First-principles data

RbNa2Bi (space group Fm-3m) / an eight-band fit to HSE06 with spin-orbit coupling / effective Kane energy in the fit to HSE06's bands: 10.90 eV / mass of the lowest empty band at Γ in the fit to HSE06's bands: 0.014 m₀ / heavy holes' mass along [100] in the fit to HSE06's bands: 0.56 m₀